First-principles data

Task: estimate the r2SCAN+rVV10 result for monoclinic Ca4AsTe2Cl (P2/m).
Answer: average electron effective mass 0.41 mₑ

Task: estimate the DFT-r2SCAN result for monoclinic Ag3OF2 (C2/m).
Answer: average electron effective mass 1.00 mₑ

Task: estimate the DFT-r2SCAN result for Dion–Jacobson Ta2NdRbO7 (P4/mmm).
Answer: average electron effective mass 0.52 mₑ

Task: estimate the DFT-r2SCAN result for monoclinic NaN3.
Answer: average electron effective mass 1.10 mₑ

Task: estimate the DFT-r2SCAN result for orthorhombic Ga2CaS4 (Fddd).
Answer: average electron effective mass 0.73 mₑ

Task: estimate the DFT-r2SCAN result for triclinic VBiAgO5 (P-1).
Answer: average electron effective mass 13.00 mₑ

Q: What does r2SCAN+U give for monoclinic MoScSr4O8 (P2/m)?
A: The average electron effective mass is 0.93 mₑ.

Task: estimate the r2SCAN+rVV10 result for monoclinic Pu2AgNa3Se6 (C2/m).
Answer: average electron effective mass 13.00 mₑ

Task: estimate the r2SCAN+rVV10 result for Cs4YNp3S8 (R-3m).
Answer: average electron effective mass 0.45 mₑ

Task: estimate the DFT-r2SCAN result for x-Ca2SiO4.
Answer: average electron effective mass 0.53 mₑ

Task: estimate the r2SCAN+U result for triclinic W2SnMnLi4O12 (P1).
Answer: average electron effective mass 0.93 mₑ

Task: estimate the r2SCAN+rVV10 result for triclinic K3H2At3 (P-1).
Answer: average electron effective mass 0.44 mₑ

Q: What does r2SCAN+rVV10 give for MgIn4S7 (P-3m1)?
A: The average electron effective mass is 0.45 mₑ.

Q: What does DFT-r2SCAN give for tetragonal Bi2PtFeZr2 (I-42d)?
A: The average electron effective mass is 0.43 mₑ.

Q: What does DFT-r2SCAN give for monoclinic Ba2CuP2O8 (C2/m)?
A: The average electron effective mass is 16.00 mₑ.

Q: What does r2SCAN+rVV10 give for monoclinic BaGeTe3 (C2/m)?
A: The average electron effective mass is 0.57 mₑ.